First-principles data

| compound | space group | case | theory | remark | result |
|---|---|---|---|---|---|
| β-Si₃N₄(101̄0) with 4.5 NH₂ and 4.5 NH per nm², after F-for-NH₂ exchange at 1.5 per nm² | - | 1.32 nm² surface cell | HSE06//r²SCAN+rVV10 | - | change in vacuum level on surface modification, aligned to the potential in the slab interior 0.42 eV |
| surface reaction MoF₅* + SiI₃* → MoF₄* + SiFI₃* on an Mo/Si-terminated (110) slab of tetragonal MoSi₂ | - | - | harmonic transition-state theory on rev-vdW-DF2 | this method missed its lab check on barriers; only an estimate, as no saddle converged; further bonds break past the saddle | log10 of the site-normalized forward rate constant in s⁻¹ at unit coverages, 200 °C 4.6; log10 of the site-normalized forward rate constant in s⁻¹ at unit coverages, 300 °C 6.1; log10 of the site-normalized forward rate constant in s⁻¹ at unit coverages, 400 °C 7.2; log10 of the reverse reaction rate per site in s⁻¹ at unit coverages and 300 °C -1.8 |
| fluorinated m-HfO₂(1̄11) slab with 18.3 F atoms per nm² of surface | - | F atom (bonded to B; one of 2 alike) of intact adsorbed BF3, θ = 0.76 nm⁻² | HSE06 ΔSCF on r²SCAN+rVV10 geometries | not checked against measurements; the surface is metastable, as it has a lower form; a bond of the surface opens | F 1s binding energy minus that of F bonded to B in gaseous BF₃ -2.05 eV |
| amorphous In-Ga oxide (In:Ga = 2:1) | - | Ga atom (neighbours O at 1.90, 1.93, 1.94 and 2.06 Å; H at 1.57 Å; nearest metal Ga at 3.04 Å; 1.57 Å from the defect) at an O vacancy holding one H (charge -1; as H on metal; the missing O was bonded to 1 In and 2 Ga; nearest metals In at 1.5 Å, Ga at 2.1 Å, Ga at 2.1 Å, In at 3.2 Å and Ga at 3.4 Å) | HSE06 ΔSCF on r²SCAN geometries | not checked against measurements; a learned potential made the glass; the structure isn't a minimum in HSE06; it may ionize in a larger cell; metals trap two of the electrons, and in HSE06 such forms are almost never as stable as charge +1; without the cell's charged background, about 0.2 eV higher per unit of positive charge | E_B(Ga 2p) − ⟨E_B(Ga 2p, defect-free film)⟩ -0.46 eV |
| bare Pd(111) | - | surface Pd atom (bonded to 2 H and 9 Pd; 0.1 Å above the adsorbate-free surface's top heavy atom) beside reacted H2 (split into 2 × H (on Pd)), coverage 0.95 per nm² | PBEsol ΔSCF on r²SCAN+rVV10 geometries | other products may be lower | binding energy of the Pd 3d5/2 photoemission line (zero at the Fermi level, calibrated using one measured line) 335.21 eV; E_B(Pd 3d5/2) − E_B(substrate Pd 3d5/2) 0.13 eV |
| substitutional Cl at the N site in an amorphous HfO₂ stack between TiN(001) electrodes | - | interface 1, first electrode layer from the oxide, 5 titanium neighbours, N = 8.6×10¹³ cm⁻² | HSE06 hybrid DFT | one site in one model; only its sign was checked against measurements | ΔSBH for electrons (positive = increase in effective work function) -0.03 eV |
| complex of hydrogen with silicon-site boron close to where SiO₂ meets (001)-oriented Si | - | 0.6 Å deep in Si, measured from interface 1 | HSE06 hybrid DFT | one site in one model | net spin moment of the cell at charge -1 1 μ_B; peak single-atom spin from Hirshfeld population analysis, on Si, in the -1 charge state 0.22 μ_B |
| a free-standing (100) film of 6 cation layers cut from antipolar orthorhombic (Pbca) Hf0.5Zr0.5O2 | - | indexed on a 10.0 × 5.2 × 5.1 Å cell, Hf and Zr in alternate planes, with 1 × (O added as a peroxide) on each face per 27 Å² cell | r²SCAN+rVV10 | the same calculation in HSE06 missed its lab check; the k-mesh can miss a band edge | IE from the bulk valence band edge (two-face mean) 7.83 eV |
| vacancy-compensated Be-doped Pca2₁ Hf₀.₅Zr₀.₅O₂, Be on 3.12% of cation sites and vacancies on 1.56% of O sites | - | lattice-matched to the polar phase's (111) plane under -2% biaxial strain, own minimum-energy orientation, cation disorder from a single Zr₁₆Hf₁₅BeO₆₃ SQS | HSE06 on r²SCAN+rVV10 geometries | not checked against measurements | calculated band-gap energy (counting any defect levels) 5.51 eV |
| pristine (1̄11) facet of m-ZrO₂ | - | C atom (bonded to 2 H, C and Ga, and to Zr of the surface) of intact adsorbed GaEt3, θ = 0.75 nm⁻² | r²SCAN ΔSCF on r²SCAN+rVV10 geometries | not checked against measurements | C 1s chemical shift relative to C bonded to 2 H, C and Ga in gas-phase Ga(C2H5)3 -0.91 eV; initial-state C 1s CLS relative to C bonded to 2 H, C and Ga in gas-phase TEGa 0.38 eV; final-state (screening) part of the C 1s shift (relative to C bonded to 2 H, C and Ga in gaseous GaEt3) -1.29 eV |
| initially bare Mo(110), then modified (added H: 14.3 per nm²) | - | recoil ejection of Mo from the surface, kick along the outward normal to the Mo atom, which has 10 Mo-Mo and 3 Mo-H bonds to the surface and lies 1.08 Å below the highest atom, 0.84 nm² cell at 0 K, one trajectory after a recoil of 8.582 eV | r²SCAN molecular dynamics | - | restoring force on Mo at 13.97 fs 2.98 eV/Å; restoring force on Mo at 27.17 fs 2.41 eV/Å; restoring force on Mo at 42.57 fs 2.44 eV/Å; restoring force on Mo at 57.97 fs 2.53 eV/Å; restoring force on Mo at 77.77 fs 2.29 eV/Å; restoring force on Mo at 104.17 fs 1.59 eV/Å |
| indium antimonide | - | selenium incorporated on the antimony sublattice | r²SCAN+rVV10 with HSE06 band edges | a further charge may be stable; this method missed its lab check | maximum stable charge state, q_max 1 e; lowest thermodynamically stable charge state 0.00 e |
| pristine (110) surface of rutile TiO₂ | - | ordered monolayer of the thiol C11H24S (R-SH → RS* + H*, R = undecyl, H* on a surface anion), 5.23 molecules/nm², 2 per cell | r²SCAN+rVV10 on rev-vdW-DF2 geometries | this kind of calculation missed its lab check; sensitive to the slab's thickness; such changes were mostly too negative; not every molecule is bonded to the surface; protons moved, so the layer isn't quite the equation's product | vacuum level shift ΔE_vac on coating, excluding band bending -0.91 eV |
| the aqueous cleavage of the Si-Si bond of SiF3-Si(SiH3)2GeH3 (a cluster model of SiGe) by F⁻ | - | 3 further explicit waters, etchant at 1 mol/L, associative path | ωB97M-V/C-PCM//B3LYP-D4 | this method missed its lab check; the vibrations don't confirm a saddle | Gibbs energy of activation at 25 °C taken as the largest increase from the reactants or any preceding minimum 34.9 kJ mol⁻¹; log10 of the reaction rate per bond in 1/s from the Eyring equation at 25 °C with 1 M etchant 6.7 |
| bare β-Ga2O3(010) | - | F atom (bonded to 2 Ga of the surface) of reacted HF (split into F (on Ga) and H (on O)), coverage 0.73 per nm² | r²SCAN ΔSCF on r²SCAN+rVV10 geometries | its lab check passed, but had no case like this; the surface is metastable, as it has a lower form; other products may be lower | BE(F 1s) relative to E_vac of the surface prior to adsorption (single-line experimental calibration) 691.40 eV |
| tetragonal zirconium silicate | I4₁/amd | complex of a vacant zirconium site and the hydrogen interstitial, charge -1, atom: Zr with 7 O at 1.98 to 2.24 Å, 3.6 Å from the defect | r²SCAN ΔSCF | such values missed their lab check, which had only other elements | binding-energy shift of the Zr 3d photoemission peak from its position in the defect-free material -0.46 eV; initial-state contribution to the Zr 3d core-level shift relative to the perfect crystal -0.54 eV; screening contribution to the Zr 3d binding-energy shift with respect to the pristine crystal 0.08 eV |
| polar orthorhombic (Pca21) HfO₂ with Ba on 3.12% of the cation sites and W on 3.12% of the cation sites | - | zero stress, single Hf₃₀BaWO₆₄ SQS, lowest-energy unconstrained switching path found, 32 f.u. reversed | GGA-PBEsol | not checked against measurements | transition-state energy for polarization switching, relative to the initial polar state 41.6 meV per formula unit |
| Cr at the Ru(0001)/TiN(111) coincidence interface with N-terminated TiN | - | one solute per 1.01 nm² of interface, lattice-matched at 16:13 surface cells with a 13.9° twist, mismatch strain of 0.3% and 0.3% taken up by TiN | GGA-PBEsol | the same calculation in r2SCAN missed its lab check; an idealized interface, with no sites tried inside the TiN | Rice-Wang ΔW_sep per solute, solute retained on the cleaved Ru surface (< 0 embrittling) 0.48 eV |
| the aqueous conversion of [Sb(C2H4NO2)2(OH)(H2O)] (distorted pentagonal pyramidal, singlet, ligand bound by 2 amine N and 2 carboxyl O) to [Sb(C2H4NO2)2(OH)] (square pyramidal, singlet, ligand bound by 2 amine N and 2 carboxyl O) | - | balanced by liquid water; ligand, in any protonation state: glycinate | ωB97M-V/SMD//B3LYP-D4 with no outer waters | not checked against measurements | standard free energy change ΔG° at 25 °C -7.5 kJ mol⁻¹ |
| amorphous Y2Si2O7 | - | one H2 molecule, at one cell's bottleneck, in a ring of 3 Y, 1 Si and 4 O atoms, centred 1.6 Å from the nearest atom of the undisturbed glass, closest contact H to O 1.75 Å | transition-state theory on r²SCAN+rVV10 | not checked against measurements; a learned potential made the glass; a lower path may be missing; uncertain by an order of magnitude or more; a real film may be far more permeable | log10 P at 25 °C for that cell (dilute-gas permeability P in mol/(m·s·Pa)) -39.5; log10 P at 200 °C for that cell (dilute-gas permeability P in mol/(m·s·Pa)) -29.9; log10 P at 400 °C for that cell (dilute-gas permeability P in mol/(m·s·Pa)) -25.0; log10 P at 900 °C for that cell (dilute-gas permeability P in mol/(m·s·Pa)) -20.1 |
| substitutional F at a top-layer Al site of the Al-terminated NiAl(100) surface | - | - | BEEF-vdW on rescaled rev-vdW-DF2 geometries | the same calculation in rev-vdW-DF2 missed its lab check on pure metals; the clean slab may be magnetic; metastable, as the impurity lies over 1 eV lower away from the site | formation energy of substitutional F on the Al site relative to HF(g) − 1/2 H₂(g) and Al(s) 1.64 eV |
| tetragonal GaAlSb₂ | P4̄m2 | palladium incorporated on the aluminum sublattice, chemically ordered alloy | DD-RSH-CAM | - | d_min(Pd–Sb), q = 0 2.58 Å; displacement of Pd from the lattice site in charge state 0 0.10 Å; d_min(Pd–Sb), q = -1 2.58 Å; displacement of Pd from the lattice site in charge state -1 0.11 Å; d_min(Pd–Sb), q = -2 2.57 Å; displacement of Pd from the lattice site in charge state -2 0.04 Å |
| glassy Nb₂O₅ | - | reaction Nb-O + H2 → Nb-H + H-O of one molecule with one Nb-O bond, at one 1.88 Å bond picked for a low transition state and for a low product, with the attacked Nb bonded to 5 O, and the leaving O to 2 Nb at an angle of 99° to the bond, in the product | r²SCAN+rVV10 | a learned potential made the glass; other bonds change too; reducing the cations instead may be far more favourable; the attacked bond doesn't fully break | net Bader charge of the niobium atom under attack 2.68 e; QTAIM charge of the leaving O atom -1.28 e; atoms-in-molecules (AIM) net charge of the molecule's attacking hydrogen -0.43 e; Bader effective charge of the H atom that undergoes transfer 0.69 e |
| orthorhombic iridium monosilicide | Pnma | interstitial helium (Heᵢ) diffusion, pathway passes through substitutional He on the Si site, with the Si atom kicked out | PBEsol on rescaled r²SCAN geometries | not checked against measurements; the barrier within one plane is at rougher settings; one hop wasn't confirmed by a DFT saddle, so a barrier may be higher | diffusion barrier in the (001) plane without zero-point correction 1.51 eV; activation energy for migration in the (001) plane including r2SCAN zero-point energy 1.47 eV |